Calculated properties

formula & space group & theory & hole mass (harmonic mean over directions) [m_e] & shear modulus (Hill average) [GPa] & Young's modulus (Hill average) [GPa] & elastic constant C11 [GPa] & elastic constant C12 [GPa] \\
\hline
ordered Ba0.25Ca0.75Se & P4/mmm & AM05 & 0.388 & 28.87 & 71.62 & 81.30 & 40.23 \\
ScInAlN3 & P3m1 & GGA-PBEsol & 0.684 & 127.2 & 318.4 & 405.1 & 134.3 \\